Task: estimate the optB86b-vdW result for monolayer SnSe2 on a polar monolayer of α-In2Se3-type In2S3 (1×1 on 1×1 cells, the polar layer strained to fit, the polar layer's dipole away from SnSe2, which lies on its sixfold side) (remark: not checked against measurements).
Answer: valence band edge of SnSe2 relative to the vacuum below the polar layer -4.753 eV, conduction band offset (SnSe2's edge minus the polar layer's) 0.417 eV and conduction band edge of SnSe2 relative to the vacuum below the polar layer -4.009 eV